Mn3In2O8 (space group P-1) / r2SCAN+U / N(EF): 0.21 per eV per atom